PET-OMAD-S (machine-learned potential) run on BeHgMg2S2Te4Zn2 (#1) finished: bulk modulus B = 49 GPa
PET-OMAD-S (machine-learned potential) run on magnesium metasilicate (#155) finished: bulk modulus B = 209 GPa; vs lab value: MgSiO3 (ilmenite): bulk modulus = 212 GPa (isothermal)
GGA-PBEsol run on ZrNbV2Ge2 (P4mm) finished: bulk modulus B = 178 GPa
r²SCAN run on InLuOSe2 (#129) finished: bulk modulus B = 81 GPa
GGA-PBEsol run on F6GaNb (#149) finished: bulk modulus B = 9 GPa
GGA-PBEsol run on BiBr3Cl3Li2Rb (#1) finished: bulk modulus B = 13 GPa
PET-MAD-S 1.6 (machine-learned potential) run on CMoSiTi (#25) finished: bulk modulus B = 183 GPa
GGA-PBEsol run on Rh5Ta3 (#38) finished: bulk modulus B = 264 GPa
PET-OMat-S (machine-learned potential) run on NiCuBi2 (P-3m1) finished: bulk modulus B = 75 GPa
GGA-PBEsol run on Rh3RuSn8 (#89) finished: bulk modulus B = 129 GPa
GGA-PBEsol run on CoNiRu4 (#123) finished: bulk modulus B = 303 GPa
GGA-PBEsol run on PdRhY2 (#123) finished: bulk modulus B = 109 GPa